Calculated properties

amorphous InGaZnO4 (cooled at 270 K/ps), In atom (bonded to 5 O; to 6 O without the defect; 3.33 Å from the defect) at an O vacancy holding two H (charge +2; as one H on metal and a hydroxyl; the missing O was bonded to 2 In and 2 Zn; nearest metals Zn at 1.7 Å, Zn at 1.9 Å, In at 2.9 Å, In at 3.4 Å and Ga at 3.5 Å) | DFT-r2SCAN (remark: not checked against measurements; a learned potential made the glass; includes a lasting rearrangement of the glass; without the cell's charged background, about 0.2 eV higher per unit of positive charge; with the core hole its sign may differ) | ΔEB(In 1s, initial state) with respect to the pristine-film In average 0.21 eV | initial-state ΔBE(In 1s) vs. the same atom without the defect 0.58 eV